Calculations on a two-dimensional (2D) nanosheet of 1T-titanium diselenide (space group P3̄m1) (2 layers) with optB88-vdW yield an electron work function of 5.64 eV.
Calculations on Ni₃Fe(100) (space group Pmmn) (4.1 Å film) with GGA-PBE yield an electron work function of 4.92 eV.
Calculations on BeCo₂Si(110) (space group Fm3̄m) (5.6 Å film) with LDA yield an electron work function of 5.33 eV.
Calculations on the (100) surface of CoCu2 (space group I4/mmm) (3.7 Å film) with GGA-PBEsol yield an electron work function of 4.54 eV.